Hf3SnO8 (P2)
functional: HSE06
magnetic moment per atom: 0.00 μ_B/atom

La2Te2S (Cmc21)
functional: HSE06
magnetic moment per atom: 0.00 μ_B/atom

triclinic Er2O14Se2Te2Zn (P-1)
functional: r2SCAN+U
remark: 4f moments left out
magnetic moment per atom: 0.00 μ_B/atom

orthorhombic yttrium magnesium nitride (Y3MgN) (Imma)
functional: r2SCAN
magnetic moment per atom: 0.00 μ_B/atom

orthorhombic intermetallic Sr3Mg2Al9 (Immm)
functional: HSEsol
magnetic moment per atom: 0.00 μ_B/atom

monoclinic lanthanum nickel cobalt oxide (La2NiCoO6) (P2_1/c)
functional: r2SCAN+U
magnetic moment per atom: 0.30 μ_B/atom

orthorhombic magnesium rhodium silicide (Mg2Rh3Si) (Cmmm)
functional: r2SCAN
magnetic moment per atom: 0.00 μ_B/atom

MnRu3 (P63/mmc)
functional: r2SCAN
magnetic moment per atom: 0.29 μ_B/atom

In4Ge3O12 (P-1)
functional: r2SCAN+rVV10
magnetic moment per atom: 0.00 μ_B/atom

2H-S2Sn (P-3m1)
functional: r2SCAN+rVV10
magnetic moment per atom: 0.00 μ_B/atom

monoclinic magnesium gold tin sulfide (MgAu2SnS4) (P2)
functional: r2SCAN
magnetic moment per atom: 0.00 μ_B/atom

orthorhombic CN2Ti3 (Immm)
functional: r2SCAN
magnetic moment per atom: 0.00 μ_B/atom

orthorhombic intermetallic Mn3Co3Ga2 (Pmmm)
functional: r2SCAN
remark: the magnetic order is undecided
magnetic moment per atom: 1.92 μ_B/atom

C14 Al2Hf
functional: r2SCAN
magnetic moment per atom: 0.00 μ_B/atom

Ti3V (Fm-3m)
functional: r2SCAN
magnetic moment per atom: 0.07 μ_B/atom

CuMg9O10 (C2/m)
functional: r2SCAN+U
magnetic moment per atom: 0.00 μ_B/atom